First-principles data

Formula  Symmetry  Case  Functional  Remark  Result
ligand exchange [Ta(C<sub>5</sub>H<sub>7</sub>O<sub>2</sub>)(OH)<sub>4</sub>] + C<sub>5</sub>H<sub>8</sub>O<sub>2</sub> → [TaO(C<sub>5</sub>H<sub>7</sub>O<sub>2</sub>)<sub>2</sub>(OH)] + 2 H<sub>2</sub>O in water  -  ligand, in any protonation state: acetylacetonate  ωB97M-V/SMD//B3LYP-D4 with 12 explicit outer waters  not checked against measurements, and ωB97M-V/SMD's mean absolute error on binding constants is 2.5 log units  log10 of the equilibrium constant at 25 °C 1.0; standard Gibbs energy of reaction at 25 °C -5.4 kJ/mol
H loss from adsorbed AlH(CH<sub>3</sub>)<sub>2</sub> to give Al(CH<sub>3</sub>)<sub>2</sub>* and H* on the Al/Ni termination of NiAl(110) after preadsorption of 7.5 Cl atoms nm⁻²  -  0.94 nm² surface supercell  harmonic transition-state theory on rev-vdW-DF2  this method missed its lab check on clean surfaces' barriers; the layer rearranges into a higher form than its reference, and a lower one may exist; the saddle has no imaginary mode on a rigid slab; the saddle is mainly another motion than the bond's breaking  log10 of the forward rate constant in s⁻¹ (200 °C) 11.6; log10 of the forward rate constant in s⁻¹ (300 °C) 11.8; log10 of the forward rate constant in s⁻¹ (400 °C) 11.9; log10 of the backward rate constant in s⁻¹ (300 °C, per site at unit coverages) 9.5
VN  P-6m2  Ir solute, rich limits from the elemental reference phases or the onset of spontaneous vacancy formation, neglecting secondary compound phases  PBEsol on r²SCAN geometries  the same calculation in r2SCAN missed its lab check; may not be converged with the cell's size; this route is in doubt  equilibrium activation energy of diffusion by N vacancies, from its most stable site (V-rich) 5.98 eV; equilibrium activation energy of diffusion by N vacancies, from its most stable site (N-rich) 14.25 eV
BN  F-43m  C<sub>B</sub>–V<sub>B</sub> center, net charge +1, electron spin 3/2, roughly Cs local symmetry  r²SCAN on HSE06 geometries  -  net spin on all the B atoms -0.07 electrons; net spin on all the C atoms -0.01 electrons; net spin on all the N atoms 3.08 electrons
amorphous oxide with a metal composition of In:Ga:Zn = 5:1:6  -  O atom (bonded to 2 In and 2 Zn; 2.98 Å from the defect) at an O vacancy holding two H (charge +2; as one H on metal and a hydroxyl; the missing O was bonded to 4 Zn; nearest metals Zn at 1.9 Å, Zn at 1.9 Å, Zn at 2.0 Å, Zn at 2.0 Å and Ga at 3.6 Å)  HSE06 on r²SCAN geometries  such values missed their lab check; a learned potential made the glass  quadrupole coupling C_Q of ¹⁷O -2.00 MHz
ZnO:Nb (P6₃mc) with [Nb] = 5.9×10²⁰ cm⁻³ (1.39% of Zn sites)  -  periodic array of neutral dopants, undoped r2SCAN lattice, site symmetry m, no SOC  r²SCAN  not checked against measurements; another form is close in energy, and other methods may prefer it  mean energy of the second-lowest majority-spin Nb d level in the conduction band (above the valence band edge) 2.74 eV; bottom of the second-lowest majority-spin Nb d level in the conduction band (above the valence band edge) 2.69 eV; top of the second-lowest majority-spin Nb d level in the conduction band (above the valence band edge) 2.76 eV; filling of the second-lowest majority-spin Nb d level in the conduction band 0.0 %; share on Nb of the second-lowest majority-spin Nb d level in the conduction band 70 %
amorphous Ga-Zn oxide (Ga:Zn = 1:2)  -  O atom (bonded to 1 Ga and 3 Zn; 2.93 Å from the defect) at an O vacancy (charge +2; the missing O was bonded to 2 Ga and 2 Zn; nearest metals Zn at 2.1 Å, Ga at 2.2 Å, Ga at 2.5 Å, Zn at 2.6 Å and Zn at 3.1 Å)  LAK on r²SCAN geometries  such values missed their lab check; a learned potential made the glass; includes a lasting rearrangement of the glass  quadrupole coupling C_Q of ¹⁷O -2.72 MHz
wurtzite ZnO with Ce on 2.08% of the cation sites and compensating vacancies on 2.08% of the cation sites  -  stress-free, one quasi-random Zn46CeO48 cell  GGA-PBEsol  not checked against measurements  longitudinal sound speed along c at open circuit 6.23 km/s
α-cristobalite SiO2(101) with 2.4 OSiMe3 and 2.4 OH per nm²  -  Ti atom (bonded to 4 F, and to O of the surface) of intact adsorbed TiF4, coverage 0.61 per nm²  PBEsol ΔSCF on r²SCAN+rVV10 geometries  its lab check passed, but had no case like this; one of several forms of this termination; its calibration, in a metal, may not carry over; less sure, as electrons probably drifted into a level that the hole pulls down; functionals disagree widely; less sure for a transition metal in a compound  core-level Ti 2p3/2 binding energy (from the vacuum level of the adsorbate-free surface, calibrated to one measured line) 464.18 eV
As_Si at the (103)[010] symmetric tilt grain boundary in C11b MoSi<sub>2</sub>  -  A = 0.99 nm² per solute  GGA-PBEsol  not checked against measurements  segregation energy from a substitutional site in bulk MoSi2 (negative if bound) (most stable site) -0.04 eV
yttrium-doped HfO<sub>2</sub> in the polar Pca2_1 phase, Y on 12.5% of cation sites with compensating V_O on 3.12% of O sites  -  +2% biaxially strained (111) film, disorder represented by a single Hf<sub>28</sub>Y<sub>4</sub>O<sub>62</sub> SQS, concerted polarization flip via Pbcm as the oxygens pass between cations from one side of their plane to the other  GGA-PBEsol  not checked against measurements  switching barrier 190.2 meV per formula unit; energy of the reversed state relative to the start, with the dopants left in place 17.2 meV per formula unit; spontaneous polarization (half the charge switched along c) 72.7 μC/cm²
amorphous oxide with a metal composition of In:Ga:Zn = 2:3:1  -  O atom (neighbours Zn at 2.01 Å (which has 3 O), In at 2.12 Å (5 O), In at 2.15 Å (6 O), In at 2.30 Å (6 O); 2.71 Å from the defect) at an O vacancy (charge 0; the missing O was bonded to 2 In, 1 Ga and 1 Zn; nearest metals Zn at 1.6 Å, Ga at 1.7 Å, In at 2.4 Å, In at 2.6 Å and In at 3.5 Å)  r²SCAN  not checked against measurements; a learned potential made the glass; with the core hole its sign may differ  initial-state O 1s binding-energy shift (relative to its element's mean in the defect-free film) 0.41 eV; initial-state O 1s binding-energy shift (relative to the same atom without the defect) 0.33 eV